Calculated properties

Compound  Space group  Method  Remark  Electron-phonon coupling constant λ  Electrons' mean free path at 300 K [nm]
N3Nb5V  Cm  r2SCAN  -  0.454  4.468
Mo2CSi  Imm2  PBEsol  doubtful: the cells may differ in a second way, such as a distortion that only some of them made, so their differences needn't come from the stated change  0.723  2.879